First-principles data

Within DFT-HSE06, a (11-20) film of GdB2 (about 8 Å thick, with Sc for the outermost Gd) is found to have a work function of 3.7 eV.